First-principles data

transition-state theory on optB88-vdW//r2SCAN+rVV10 run on amorphous SiO2 with 4.1 OH per nm², methoxo(methyl)bis(methylcyclopentadienyl)hafnium adsorbed on a full inhibitor layer of acetic acid (bound by AcOH + OH* → C2H3O2* + H2O; 3.4 per nm²), 1.45 nm² cell (remark: not checked against measurements; one patch of a glass that a learned potential made; the slab has a lower form; with estimated vibrations) finished: Arrhenius desorption activation energy of the intact molecule at 250 °C = 1.02 eV, log10[k_des,mol (s⁻¹)] at 150 °C = 6.6, log10[k_des,mol (s⁻¹)] at 250 °C = 8.9, log10[k_des,mol (s⁻¹)] at 350 °C = 10.5